First-principles data

| Crystal | Case | Functional | Remark | Fermi level, counted upwards from the conduction band minimum, at which the ion takes two electrons and parts into a neutral O vacancy and a distant ion (charge +1) [eV] |
|---|---|---|---|---|
| F on O's site in amorphous InGaZnO4 (cooled at 270 K/ps) | at an O site originally bonded to Ga at 1.90 Å, Ga at 2.04 Å, In at 2.12 Å, In at 2.30 Å | r²SCAN | a learned potential made the glass; not checked against measurements; one site in one model; includes a lasting rearrangement of the glass | 0.90 |